Calculated properties

Crystal & Space group & Functional & Unscreened Drude plasma energy [eV] & Smallest principal value of unscreened ħω_p [eV] & ħω of the lowest plasmon [eV] & Solar absorptance of an opaque sample [%] & T$_{lum}$ (film thickness 10 nm) [%] & Width of the hyperbolic region [eV] \\
\hline
HfTi3Ru2 & P4/mmm & r2SCAN & 3.90 & 3.19 & 9.90 & 41 & 17 & 0.00 \\